Calculated properties

Task: estimate the PBEsol result for Er_{Nb} in palmierite-type Ba3Nb2O8 (site fraction 1/4).
Answer: total magnetic moment per cell 5 Bohr magnetons and highest spin magnetic moment among all atomic sites 3.110 Bohr magnetons